DFT results

Formula  Space group  measured  Method  Result
chalcopyrite AlAgS2  I-42d  density = 3.94 g/cm³ (chalcopyrite)  r2SCAN+rVV10  density 3.94 g/cm³; energy above competing phases -67 meV/atom; cohesive energy 4.17 eV/atom
MoRbS2  C2/c  -  r2SCAN+rVV10  energy of formation -0.95 eV per atom